Computed values

With HSE06, we obtain for MgCdSSe (R3m) (-1.5% biaxial strain in the (0001) plane) a volume of 25.3 A^3/atom.
Calculations on AgIn₂ (Fm3̄m) (on the lattice of CuIn2) with HSE12s yield a theoretical E_gap of 0.00 eV. As measured, unstrained AgIn2 (C16, I4/mcm) has a band gap of 0 eV (a metal, no gap).